According to r²SCAN+rVV10, C25H32F6NO2PRu (#1) has a quadrupole coupling size (Ru) of 64.2 MHz, a highest NQR line (Ru) of 18.3 MHz, a field gradient Vzz (P) of 0.88 ×10²¹ V/m² and a field gradient's asymmetry (P) of 0.53.
At the r²SCAN+rVV10 level, C7H5I2O2Re (C2/m) shows a quadrupole coupling size (O) of 0.377 MHz and a highest NQR line (O) of 0.105 MHz.
At the r2SCAN level, MgPdAuGa (#47) shows a quadrupole coupling size (Pd) of 36.0 MHz, a highest NQR line (Pd) of 10.8 MHz, a field gradient Vzz (Ga) of -3.11 ×10²¹ V/m², a field gradient's asymmetry (Ga) of 0.79, a quadrupole coupling size (Ga) of 12.8 MHz and a highest NQR line (Ga) of 7.06 MHz.
According to r2SCAN, ScZrNS (#160) has a quadrupole coupling size (Zr) of 4.69 MHz, a highest NQR line (Zr) of 1.41 MHz, a field gradient Vzz (N) of -0.45 ×10²¹ V/m², a field gradient's asymmetry (N) of 0.00, a quadrupole coupling size (N) of 0.223 MHz and a highest NQR line (N) of 0.167 MHz.
At the r2SCAN level, HfPd4Zn2Sn (#123) shows a quadrupole coupling size (Pd) of 83.6 MHz, a highest NQR line (Pd) of 25.1 MHz, a field gradient Vzz (Sn) of 2.80 ×10²¹ V/m² and a field gradient's asymmetry (Sn) of 0.00.
According to r²SCAN+U, ordered spinel Li2NiMn3O8 has a quadrupole coupling size (Ni) of 4.93 MHz, a highest NQR line (Ni) of 2.46 MHz, a field gradient Vzz (Mn) of -1.53 ×10²¹ V/m², a field gradient's asymmetry (Mn) of 0.74, a quadrupole coupling size (Mn) of 12.2 MHz and a highest NQR line (Mn) of 3.37 MHz.
According to r2SCAN, La5B2O2N4 (#12) has a quadrupole coupling size (O) of 0.632 MHz and a highest NQR line (O) of 0.178 MHz.
According to r2SCAN, Nb2MnFe3 (#166) has a quadrupole coupling size (Mn) of 14.8 MHz, a highest NQR line (Mn) of 4.45 MHz, a field gradient Vzz (Fe) of -3.44 ×10²¹ V/m² and a field gradient's asymmetry (Fe) of 0.26.
At the r2SCAN level, Mg2Rh5GeB2 (#127) shows a quadrupole coupling size (Ge) of 47.5 MHz, a highest NQR line (Ge) of 7.92 MHz, a field gradient Vzz (B) of 0.20 ×10²¹ V/m², a field gradient's asymmetry (B) of 0.46, a quadrupole coupling size (B) of 0.192 MHz and a highest NQR line (B) of 0.099 MHz.
According to r2SCAN, BaNiSn2 (R-3m) has a quadrupole coupling size (Ni) of 6.58 MHz and a highest NQR line (Ni) of 3.29 MHz.
According to r2SCAN, BaMg2AgGe (I4mm) has a quadrupole coupling size (Mg) of 3.90 MHz, a highest NQR line (Mg) of 1.07 MHz, a field gradient Vzz (Ag) of -7.99 ×10²¹ V/m², a field gradient's asymmetry (Ag) of 0.00, a field gradient Vzz (Ge) of 7.21 ×10²¹ V/m² and a field gradient's asymmetry (Ge) of 0.00.
At the r²SCAN+rVV10 level, La4GeAsI2 (#10) shows a quadrupole coupling size (As) of 23.3 MHz and a highest NQR line (As) of 11.7 MHz.